Simulation summary

BaIn<sub>3</sub> (Cmcm, #63) by DFT (r2SCAN) => ω<sub>p</sub> 3.58 eV, RMS Fermi velocity 6.13 ×10⁵ m/s, ρ<sub>0λ</sub> product 25.6 ×10⁻¹⁶ Ω m², ħω_p,min 3.01 eV, plasma frequency along the direction where it is highest 4.02 eV, figure of merit ρλ along the optimal transport axis 20.1 ×10⁻¹⁶ Ω m²
TaFeCo (Imma) by DFT (r2SCAN) => ω<sub>p</sub> 3.69 eV, RMS Fermi velocity 2.50 ×10⁵ m/s, ρ<sub>0λ</sub> product 9.67 ×10⁻¹⁶ Ω m², ħω_p,min 3.55 eV, plasma frequency along the direction where it is highest 3.79 eV, figure of merit ρλ along the optimal transport axis 9.28 ×10⁻¹⁶ Ω m²
Hf<sub>3</sub>C<sub>2</sub> (R-3m, #166) by DFT (r2SCAN) => ω<sub>p</sub> 3.62 eV, RMS Fermi velocity 3.98 ×10⁵ m/s, ρ<sub>0λ</sub> product 16.5 ×10⁻¹⁶ Ω m², ħω_p,min 3.09 eV, plasma frequency along the direction where it is highest 3.85 eV, figure of merit ρλ along the optimal transport axis 14.5 ×10⁻¹⁶ Ω m²
Mn<sub>3</sub>Co<sub>2</sub>RhAs<sub>3</sub> (Amm2, #38) by DFT (r2SCAN) => ω<sub>p</sub> 2.13 eV, RMS Fermi velocity 2.53 ×10⁵ m/s, ρ<sub>0λ</sub> product 30.9 ×10⁻¹⁶ Ω m², ħω_p,min 2.00 eV, plasma frequency along the direction where it is highest 2.25 eV, figure of merit ρλ along the optimal transport axis 24.7 ×10⁻¹⁶ Ω m²
Ba3LaTc2O9 (P63/mmc) by DFT (r2SCAN) => ω<sub>p</sub> 0.63 eV, RMS Fermi velocity 0.71 ×10⁵ m/s, ρ<sub>0λ</sub> product 101 ×10⁻¹⁶ Ω m², ħω_p,min 0.05 eV, plasma frequency along the direction where it is highest 0.77 eV, figure of merit ρλ along the optimal transport axis 67.3 ×10⁻¹⁶ Ω m²
SmCuIn (P-62m, #189) by DFT (r2SCAN) => ω<sub>p</sub> 3.43 eV, RMS Fermi velocity 4.50 ×10⁵ m/s, ρ<sub>0λ</sub> product 19.5 ×10⁻¹⁶ Ω m², ħω_p,min 2.50 eV, plasma frequency along the direction where it is highest 4.77 eV, figure of merit ρλ along the optimal transport axis 10.3 ×10⁻¹⁶ Ω m²
Cu<sub>8</sub>O<sub>8</sub>(NO<sub>3</sub>) (Fmm2, #42) by DFT (r2SCAN) => ω<sub>p</sub> 0.75 eV, RMS Fermi velocity 1.34 ×10⁵ m/s, ρ<sub>0λ</sub> product 124 ×10⁻¹⁶ Ω m², ħω_p,min 0.66 eV, plasma frequency along the direction where it is highest 0.84 eV, figure of merit ρλ along the optimal transport axis 106 ×10⁻¹⁶ Ω m²
Ca<sub>2</sub>PdRuO<sub>6</sub> (C2/m, #12) by DFT (r2SCAN) => ω<sub>p</sub> 2.08 eV, RMS Fermi velocity 4.29 ×10⁵ m/s, ρ<sub>0λ</sub> product 54.0 ×10⁻¹⁶ Ω m², ħω_p,min 1.80 eV, plasma frequency along the direction where it is highest 2.27 eV, figure of merit ρλ along the optimal transport axis 46.9 ×10⁻¹⁶ Ω m²
Ag<sub>2</sub>Pt<sub>3</sub>O<sub>8</sub> (C2/m, #12) by DFT (r2SCAN) => ω<sub>p</sub> 0.71 eV, RMS Fermi velocity 1.26 ×10⁵ m/s, ρ<sub>0λ</sub> product 140 ×10⁻¹⁶ Ω m², ħω_p,min 0.50 eV, plasma frequency along the direction where it is highest 0.83 eV, figure of merit ρλ along the optimal transport axis 99.6 ×10⁻¹⁶ Ω m²
Ni<sub>2</sub>ZnGa<sub>4</sub> (R-3m, #166) by DFT (r2SCAN) => ω<sub>p</sub> 6.50 eV, RMS Fermi velocity 7.75 ×10⁵ m/s, ρ<sub>0λ</sub> product 9.80 ×10⁻¹⁶ Ω m², ħω_p,min 4.27 eV, plasma frequency along the direction where it is highest 7.36 eV, figure of merit ρλ along the optimal transport axis 7.88 ×10⁻¹⁶ Ω m²
La<sub>5</sub>In<sub>2</sub>Si (Pbam, #55) by DFT (r2SCAN) => ω<sub>p</sub> 1.93 eV, RMS Fermi velocity 2.35 ×10⁵ m/s, ρ<sub>0λ</sub> product 33.5 ×10⁻¹⁶ Ω m², ħω_p,min 1.49 eV, plasma frequency along the direction where it is highest 2.54 eV, figure of merit ρλ along the optimal transport axis 19.3 ×10⁻¹⁶ Ω m²
La<sub>2</sub>CrNi<sub>3</sub>As<sub>4</sub> (P-4m2, #115) by DFT (r2SCAN) => ω<sub>p</sub> 3.06 eV, RMS Fermi velocity 3.94 ×10⁵ m/s, ρ<sub>0λ</sub> product 23.3 ×10⁻¹⁶ Ω m², ħω_p,min 2.20 eV, plasma frequency along the direction where it is highest 3.41 eV, figure of merit ρλ along the optimal transport axis 18.5 ×10⁻¹⁶ Ω m²
Sr<sub>2</sub>NiAu (Amm2, #38) by DFT (r2SCAN) => ω<sub>p</sub> 3.56 eV, RMS Fermi velocity 5.30 ×10⁵ m/s, ρ<sub>0λ</sub> product 22.2 ×10⁻¹⁶ Ω m², ħω_p,min 2.50 eV, plasma frequency along the direction where it is highest 4.54 eV, figure of merit ρλ along the optimal transport axis 13.6 ×10⁻¹⁶ Ω m²
Ni<sub>5</sub>SnSi (P4/mmm, #123) by DFT (r2SCAN) => ω<sub>p</sub> 2.84 eV, RMS Fermi velocity 4.70 ×10⁵ m/s, ρ<sub>0λ</sub> product 29.9 ×10⁻¹⁶ Ω m², ħω_p,min 2.68 eV, plasma frequency along the direction where it is highest 3.15 eV, figure of merit ρλ along the optimal transport axis 24.2 ×10⁻¹⁶ Ω m²
Rh<sub>4</sub>Si<sub>3</sub>P (Pm, #6) by DFT (r2SCAN) => ω<sub>p</sub> 3.46 eV, RMS Fermi velocity 6.21 ×10⁵ m/s, ρ<sub>0λ</sub> product 26.5 ×10⁻¹⁶ Ω m², ħω_p,min 1.74 eV, plasma frequency along the direction where it is highest 5.24 eV, figure of merit ρλ along the optimal transport axis 12.4 ×10⁻¹⁶ Ω m²
La<sub>6</sub>RuIr<sub>2</sub>Pd (R3, #146) by DFT (r2SCAN) => ω<sub>p</sub> 2.39 eV, RMS Fermi velocity 3.80 ×10⁵ m/s, ρ<sub>0λ</sub> product 34.3 ×10⁻¹⁶ Ω m², ħω_p,min 2.24 eV, plasma frequency along the direction where it is highest 2.68 eV, figure of merit ρλ along the optimal transport axis 28.3 ×10⁻¹⁶ Ω m²